Within HSE06, Au on Si's site in diamond cubic Si in Fd-3m (charge 0, spin 1/2, about C1 symmetry) (remark: not the lowest state that a search found; the ground state is unsure) is found to have a spin population summed over all Au atoms of 0.17 electrons and a spin population summed over all Si atoms of 0.83 electrons.